HISS run on Ti5Sn, (100) film, about 8 Å thick, with Zr for the outermost Ti finished: DOS near EF (about ±0.2 eV) = 0.669 states/eV per atom
EAM (force field) run on Ag6CuPt7 intermetallic in Amm2 finished: B0 = 150 GPa
DFT (r2SCAN) run on rubidium mercury oxide Rb4Hg2O in C2/m, (010) face, 6.3 Å thick film finished: DOS near EF (about ±0.2 eV) = 0.596 states/eV per atom
r2SCAN+D3(BJ) run on Mg2SbAsSe6 in R3 (remark: doubtful) finished: directional harmonic mean hole mass ⟨1/mh*⟩⁻¹ = 0.946 m_e